{"compound": "Ta2VRe2", "space_group": "I4/mmm", "system": "spin-orbit: if heavy", "method": "Ziman's formula (on r2SCAN's electron-phonon coupling, with PBEsol's spin-orbit correction)", "(1/ρ)(dρ/dT) of the phonon-limited resistivity at 300 K in r2SCAN with any SOC correction [% per K]": 0.375}
{"compound": "ScHf₂ZrOs₄", "space_group": "I4/mmm", "system": "spin-orbit: if heavy", "method": "Ziman's formula (on r2SCAN's electron-phonon coupling, with PBEsol's spin-orbit correction)", "(1/ρ)(dρ/dT) of the phonon-limited resistivity at 300 K in r2SCAN with any SOC correction [% per K]": 0.362}
{"compound": "Ge₃Te₄", "space_group": "R3̄m", "system": "spin-orbit: if heavy", "method": "Ziman's formula (on r2SCAN's electron-phonon coupling, with PBEsol's spin-orbit correction)", "(1/ρ)(dρ/dT) of the phonon-limited resistivity at 300 K in r2SCAN with any SOC correction [% per K]": 0.342}
{"compound": "CsZn₂Sb₂", "space_group": "I4/mmm", "system": "spin-orbit: if heavy", "method": "Ziman's formula (on r2SCAN's electron-phonon coupling, with PBEsol's spin-orbit correction)", "(1/ρ)(dρ/dT) of the phonon-limited resistivity at 300 K in r2SCAN with any SOC correction [% per K]": 0.341}
{"compound": "Ba₂TaO₄", "space_group": "I4/mmm", "method": "Ziman's formula (on r2SCAN's electron-phonon coupling, with PBEsol's spin-orbit correction)", "(1/ρ)(dρ/dT) of the phonon-limited resistivity at 300 K in r2SCAN with any SOC correction [% per K]": 0.424}
{"compound": "La₂SnTe", "space_group": "P4/mmm", "system": "spin-orbit: if heavy", "method": "Ziman's formula (on r2SCAN's electron-phonon coupling, with PBEsol's spin-orbit correction)", "(1/ρ)(dρ/dT) of the phonon-limited resistivity at 300 K in r2SCAN with any SOC correction [% per K]": 0.348}
{"compound": "Ta₅Ru₃", "space_group": "Im3̄m", "system": "spin-orbit: if heavy", "method": "Ziman's formula (on r2SCAN's electron-phonon coupling, with PBEsol's spin-orbit correction)", "(1/ρ)(dρ/dT) of the phonon-limited resistivity at 300 K in r2SCAN with any SOC correction [% per K]": 0.361}
{"compound": "W2RhPt3", "space_group": "C2", "method": "Ziman's formula (on r2SCAN's electron-phonon coupling, with PBEsol's spin-orbit correction)", "(1/ρ)(dρ/dT) of the phonon-limited resistivity at 300 K in r2SCAN with any SOC correction [% per K]": 0.358}
{"compound": "Hf₄C₃N", "space_group": "R3̄m", "system": "spin-orbit: if heavy", "method": "Ziman's formula (on r2SCAN's electron-phonon coupling, with PBEsol's spin-orbit correction)", "(1/ρ)(dρ/dT) of the phonon-limited resistivity at 300 K in r2SCAN with any SOC correction [% per K]": 0.488}
{"compound": "CsY4BiTe4", "space_group": "R3m", "system": "spin-orbit: if heavy", "method": "Ziman's formula (on r2SCAN's electron-phonon coupling, with PBEsol's spin-orbit correction)", "(1/ρ)(dρ/dT) of the phonon-limited resistivity at 300 K in r2SCAN with any SOC correction [% per K]": 0.346}
{"compound": "Sc₃Hf₂TaB₁₂", "space_group": "P6/mmm", "system": "spin-orbit: if heavy", "method": "Ziman's formula (on r2SCAN's electron-phonon coupling, with PBEsol's spin-orbit correction)", "(1/ρ)(dρ/dT) of the phonon-limited resistivity at 300 K in r2SCAN with any SOC correction [% per K]": 0.534}
{"compound": "HfZrAl₅Si", "space_group": "Pmma", "method": "Ziman's formula (on r2SCAN's electron-phonon coupling, with PBEsol's spin-orbit correction)", "(1/ρ)(dρ/dT) of the phonon-limited resistivity at 300 K in r2SCAN with any SOC correction [% per K]": 0.383}
{"compound": "AcMgAl₃", "space_group": "I4̄m2", "system": "spin-orbit: if heavy", "method": "Ziman's formula (on r2SCAN's electron-phonon coupling, with PBEsol's spin-orbit correction)", "(1/ρ)(dρ/dT) of the phonon-limited resistivity at 300 K in r2SCAN with any SOC correction [% per K]": 0.374}
{"compound": "LuYGeAs", "space_group": "R3m", "system": "spin-orbit: if heavy", "method": "Ziman's formula (on r2SCAN's electron-phonon coupling, with PBEsol's spin-orbit correction)", "(1/ρ)(dρ/dT) of the phonon-limited resistivity at 300 K in r2SCAN with any SOC correction [% per K]": 0.350}
{"compound": "Hf3C2N", "space_group": "Immm", "system": "spin-orbit: if heavy", "method": "Ziman's formula (on r2SCAN's electron-phonon coupling, with PBEsol's spin-orbit correction)", "(1/ρ)(dρ/dT) of the phonon-limited resistivity at 300 K in r2SCAN with any SOC correction [% per K]": 0.477}
{"compound": "TaBeB", "space_group": "P63/mmc", "system": "spin-orbit: if heavy", "method": "Ziman's formula (on r2SCAN's electron-phonon coupling, with PBEsol's spin-orbit correction)", "(1/ρ)(dρ/dT) of the phonon-limited resistivity at 300 K in r2SCAN with any SOC correction [% per K]": 0.465}
{"compound": "HfTi₂B₆", "space_group": "P6/mmm", "method": "Ziman's formula (on r2SCAN's electron-phonon coupling, with PBEsol's spin-orbit correction)", "(1/ρ)(dρ/dT) of the phonon-limited resistivity at 300 K in r2SCAN with any SOC correction [% per K]": 0.536}
{"compound": "Zr₂Pd₃Hg", "space_group": "P4mm", "method": "Ziman's formula (on r2SCAN's electron-phonon coupling, with PBEsol's spin-orbit correction)", "(1/ρ)(dρ/dT) of the phonon-limited resistivity at 300 K in r2SCAN with any SOC correction [% per K]": 0.351}
{"compound": "ditantalum silicide", "space_group": "I4/mcm", "system": "spin-orbit: if heavy", "method": "Ziman's formula (on r2SCAN's electron-phonon coupling, with PBEsol's spin-orbit correction)", "(1/ρ)(dρ/dT) of the phonon-limited resistivity at 300 K in r2SCAN with any SOC correction [% per K]": 0.363}
{"compound": "Sc₂IrAl", "space_group": "Fm3̄m", "system": "spin-orbit: if heavy", "method": "Ziman's formula (on r2SCAN's electron-phonon coupling, with PBEsol's spin-orbit correction)", "(1/ρ)(dρ/dT) of the phonon-limited resistivity at 300 K in r2SCAN with any SOC correction [% per K]": 0.362}
{"compound": "TlOsOBr₄", "space_group": "C2/m", "method": "Ziman's formula (on r2SCAN's electron-phonon coupling, with PBEsol's spin-orbit correction)", "(1/ρ)(dρ/dT) of the phonon-limited resistivity at 300 K in r2SCAN with any SOC correction [% per K]": 0.403}
{"compound": "Os₂O₃Br₄", "space_group": "Pmmm", "system": "spin-orbit: if heavy", "method": "Ziman's formula (on r2SCAN's electron-phonon coupling, with PBEsol's spin-orbit correction)", "(1/ρ)(dρ/dT) of the phonon-limited resistivity at 300 K in r2SCAN with any SOC correction [% per K]": 0.422}
{"compound": "TaW", "space_group": "Pm3̄m", "system": "spin-orbit: if heavy", "method": "Ziman's formula (on r2SCAN's electron-phonon coupling, with PBEsol's spin-orbit correction)", "(1/ρ)(dρ/dT) of the phonon-limited resistivity at 300 K in r2SCAN with any SOC correction [% per K]": 0.362}
{"compound": "Hf₃InN", "space_group": "Cmcm", "system": "spin-orbit: if heavy", "method": "Ziman's formula (on r2SCAN's electron-phonon coupling, with PBEsol's spin-orbit correction)", "(1/ρ)(dρ/dT) of the phonon-limited resistivity at 300 K in r2SCAN with any SOC correction [% per K]": 0.370}